Calculated properties

At the r2SCAN+rVV10 level, Sn3GeSe4 (Pm) (-0.75% uniaxial strain along [010]) shows a longest Se–neighbour distance in the first coordination sphere of 2.792 Å and an average transverse strain of 0.335 %.

At the r²SCAN level, orthorhombic CdSe₃Zn₂ (Imm2) (at p = 2 GPa) shows a longest Se–neighbour distance in the first coordination sphere of 2.624 Å and a volume change of -3.051 %.

According to r2SCAN+D3(BJ), monoclinic AlInSe₃ (C2/m) (at p = 6 GPa) has a longest Se–neighbour distance in the first coordination sphere of 2.739 Å and a volume change of -12.90 %.

According to r²SCAN, orthorhombic SSc₃Se₂ (Immm) (under uniaxial strain of +1% in the [001] direction) has a longest Se–neighbour distance in the first coordination sphere of 2.853 Å and an average transverse strain of -0.295 %.

According to r²SCAN, monoclinic Cu₂HgSe₃SnTe (Cm) ((010)-plane biaxial strain: -0.5%) has a longest Se–neighbour distance in the first coordination sphere of 2.704 Å and a lattice strain perpendicular to the (010) planes of 0.453 %.

At the r2SCAN+D3(BJ) level, triclinic AlCl₇Se (P1) shows a longest Se–neighbour distance in the first coordination sphere of 2.162 Å.

At the HSE level, orthorhombic Pb₃SeTe₂ (Immm) ((001)-plane biaxial strain: +1%) shows a longest Se–neighbour distance in the first coordination sphere of 3.242 Å and a lattice strain perpendicular to the (001) planes of -0.688 %.

At the r²SCAN level, monoclinic Cu₂GaInSe₂Te₂ (C2) ((001)-plane biaxial strain: -1.5%) shows a longest Se–neighbour distance in the first coordination sphere of 2.637 Å and a lattice strain perpendicular to the (001) planes of 1.169 %.

According to r2SCAN+D3(BJ), monoclinic Se₈Sn₃Ti (P2/m) (under uniaxial strain of +3.6% in the [100] direction) has a longest Se–neighbour distance in the first coordination sphere of 2.787 Å and an average transverse strain of -1.196 %.

At the r²SCAN level, monoclinic Ca₆S₅Se (C2/m) (at p = 6 GPa) shows a longest Se–neighbour distance in the first coordination sphere of 2.834 Å and a volume change of -8.094 %.

According to r2SCAN+D3(BJ), monoclinic Se₂Te (C2/m) (under uniaxial strain of +1% in the [001] direction) has a longest Se–neighbour distance in the first coordination sphere of 2.402 Å and an average transverse strain of -0.653 %.

At the r2SCAN+D3(BJ) level, monoclinic GaIn₃S₂Se₂ (Cm) (at p = 6 GPa) shows a longest Se–neighbour distance in the first coordination sphere of 2.707 Å and a volume change of -14.75 %.